Q: What does r2SCAN+rVV10 give for a rearranged OH-bearing amorphous InGaZnO4 surface at an adsorbed HCl coverage of 5.2 nm⁻² (1.16 nm² supercell) (remark: a rebuilt layer, which a real surface needn't reach; from a provisional projection; one patch of a glass that a learned potential made)?
A: The mean ICOHP of the intact back bonds to O before the modification (surface Zn bonded to 1 Cl of the added atoms) is -1.66 eV and the mean ICOHP of the intact back bonds to O after the modification (surface Zn bonded to 1 Cl of the added atoms) is -1.63 eV.

Q: What does r2SCAN+rVV10 give for initially clean monoclinic WO3(001) with 5.5 O per nm² each replaced by 2 Cl (1.08 nm² supercell) (remark: a rebuilt layer, which a real surface needn't reach; from a provisional projection)?
A: The mean ICOHP of the intact back bonds to O before the modification (surface W bonded to 1 Cl of the added atoms) is -6.56 eV and the mean ICOHP of the intact back bonds to O after the modification (surface W bonded to 1 Cl of the added atoms) is -7.14 eV.

Task: estimate the r2SCAN+rVV10 result for HCl-covered tetragonal SrTiO3(001), SrO-terminated, at 5.0 HCl per nm², starting from the bare surface (1.21 nm² supercell) (remark: a rebuilt layer, which a real surface needn't reach; from a provisional projection).
Answer: mean ICOHP of the intact back bonds to O before the modification (lifted surface Sr bonded to 4 Cl of the added atoms) -0.74 eV and mean ICOHP of the intact back bonds to O after the modification (lifted surface Sr bonded to 4 Cl of the added atoms) -1.14 eV

Task: estimate the r2SCAN+rVV10 result for the hydroxylated MgO(111) surface (13.1 bridging OH per nm²) after adsorption of 4.4 HCl per nm² (0.92 nm² supercell) (remark: a rebuilt layer, which a real surface needn't reach; from a provisional projection).
Answer: mean ICOHP of the intact back bonds to O before the modification (surface Mg bonded to 1 Cl of the added atoms) -1.42 eV and mean ICOHP of the intact back bonds to O after the modification (surface Mg bonded to 1 Cl of the added atoms) -1.43 eV